According to r²SCAN, ordered Sr0.4Ca0.6O (space group R-3m) has an E_form of -3.1 eV per atom. According to r²SCAN+rVV10, Mn2InTiTe5 (space group P1) has an E_form of -0.6 eV per atom. According to r²SCAN+rVV10, In2Sn2S5 (space group C2/m) has an E_form of -0.6 eV per atom. According to r²SCAN, Mg2MnRuN4 (space group C2/m) has an E_form of -0.6 eV per atom.